Calculated properties

Task: estimate the TASK result for NaMgAs in P4/nmm (-2% isotropic strain within the (001) plane).
Answer: calculated smallest direct gap 2.928 eV